Calculated properties

| crystal | symmetry | system | functional | remark | result |
|---|---|---|---|---|---|
| V6WGe | Amm2 | neutral Ge-on-V antisite (site 3 of 4), 32-atom cell, from the pure elements | DFT-HSE06 | doubtful: it includes the strain energy of another functional's geometry | formation energy 0.01 eV |
| SrAg₃Ga | I4mm | - | MACE-MPA-0 (machine-learned potential) | doubtful: it relaxed to a cell whose proportions differ from the given one's by over 8% | shear modulus (Hill average) 10.61 GPa; Young's modulus (Hill average) 29.53 GPa; elastic constant C11 63.56 GPa; elastic constant C12 25.96 GPa; elastic constant C13 44.60 GPa; elastic constant C33 53.87 GPa |
| Al₄N₂PAs(112̄0) surface | P3m1 | 8.8 Å thick film | DFT-r2SCAN | - | mean distance to the nearest neighbour 2.028 Å; distance between the film's outermost nuclei 8.585 Å; shortest distance between two atoms 1.763 Å |
| Hf₂PtGa₂(100) surface | C2/m | 9.0 Å thick film | HISS+SOC | - | work function 4.29 eV |
| KTlCl₂ | Fm3̄m | - | DFT (LDA) | doubtful: it includes the strain energy of another functional's geometry | formation energy -1.52 eV/atom |
| Zr₂AgZn₆ | P6/mmm | - | v2-sregTM | - | density of states within about 0.4 eV of the Fermi level 0.532 states/eV per atom |
| PtCoNiCuRu₄ | I4mm | - | DFT-PBEsol | - | formation energy 0.21 eV/atom |
| Cu₂GeTe₃ | Cc | - | DFT-r2SCAN | - | lattice constant a 7.314 Å; lattice constant b 12.69 Å; lattice constant c 7.350 Å |
| Mg₄W₃TeO₁₆ | C2 | - | DFT-PBEsol | - | volume 11.0 Å³/atom |
| In3BAs2Sb2 | Cm | (010) surface, 8.4 Å film | DFT-HSE06 | - | calculated smallest direct gap 1.497 eV |
| SrMg₂Zn₂ | I4/mmm | neutral interstitial N atom, supercell size: 25 atoms | DFT-r2SCAN | - | density of states within about 0.4 eV of the Fermi level 0.534 states/eV per atom |
| Ni₆BSn₂ | Fm3̄m | neutral B-on-Ni antisite, supercell size: 36 atoms | N12-SX | - | density of states within about 0.4 eV of the Fermi level 0.360 states/eV per atom |